At the transition-state theory on rev-vdW-DF2//r²SCAN+rVV10 level, the reaction O-[C4H12NSi]* + Ru(EtCp)2 → O-Ru(EtCp)* + [C4H12NSi]EtCp (Ru(EtCp)2 = bis(ethylcyclopentadienyl)ruthenium) at a full inhibitor layer of bis(dimethylamino)dimethylsilane (bound by SiMe2(NMe2)2 + H* → SiC4H12N* + C2H7N; 2.1 per nm²) on amorphous SiO₂ with 4.1 OH/nm² (cell footprint 1.45 nm², gas pressure set to 10 Pa) (remark: not checked against measurements; from a constrained structure, not a true saddle; one patch of a glass that a learned potential made; the final products' energy is unknown; the slab has a lower form; with estimated vibrations) shows a log10 of the net rate per site in s⁻¹, ignoring competing reactions (150 °C) of -45.4, a log10 of the net rate per site in s⁻¹, ignoring competing reactions (250 °C) of -37.4 and a log10 of the net rate per site in s⁻¹, ignoring competing reactions (350 °C) of -31.9.